With DFT-HSE06, we obtain for Re on Al's site in α-Al2O3 (space group R-3c) (charge -1, spin 1/2, about C1 symmetry, nucleus: Al with 6 O at 1.81 to 1.99 Å, 3.51 Å from the atom with the most spin) (remark: the isotropic part lacks core polarization) a principal ²⁷Al hyperfine coupling of smallest magnitude of 5.86 MHz, an intermediate-magnitude principal component of A(²⁷Al) of 5.97 MHz and an aluminum-27 A-tensor principal value with the largest magnitude of 8.31 MHz. Calculations on a pair made of a H interstitial and Ti at the Al position in AlN (charge +1, spin 1/2, about Cs symmetry, nucleus: Al with 4 N at 1.88 to 1.90 Å, 3.21 Å from the atom with the most spin) with DFT-HSE06 (remark: this charge is never the stable one; the isotropic part lacks core polarization) yield a principal ²⁷Al hyperfine coupling of smallest magnitude of 14.4 MHz, an intermediate-magnitude principal component of A(²⁷Al) of 15.1 MHz and an aluminum-27 A-tensor principal value with the largest magnitude of 18.6 MHz. With DFT-HSE06, we obtain for Al on Hf's site next to W on Hf's site in HfZrO4 (space group Pc) (polar orthorhombic phase, Hf and Zr in alternate (001) planes, charge 0, spin 1/2, about C1 symmetry, nucleus: Al with 6 O at 1.89 to 2.13 Å, part of the defect, 3.76 Å from the atom with the most spin) (remark: the isotropic part lacks core polarization) a principal ²⁷Al hyperfine coupling of smallest magnitude of 0.46 MHz, an intermediate-magnitude principal component of A(²⁷Al) of -0.63 MHz and an aluminum-27 A-tensor principal value with the largest magnitude of -0.66 MHz.